Simulation summary

| compound | symmetry | functional | result |
|---|---|---|---|
| ordered Al₀.₇₅In₀.₂₅P₀.₅As₀.₅ | Pm | PET-OMat-S (machine-learned potential) | modulus of rigidity (Hill average) 38.80 GPa; Hill-averaged Young's modulus 97.99 GPa; E_mix (ref. In₂PAs and Al₂PAs, both Pmn21) 9.168 meV/atom |
| ScInN2 | Pmmn | PBE | directionally averaged hole effective mass (harmonic mean) 0.590 m_e; modulus of rigidity (Hill average) 104.3 GPa; Hill-averaged Young's modulus 261.6 GPa; Poisson's ratio (Voigt–Reuss–Hill average) 0.254; longitudinal acoustic velocity (polycrystalline average) 7.062 km s⁻¹ |